Ta3MoC4 (I4/mmm)
functional: r2SCAN meta-GGA
K_0: 340 GPa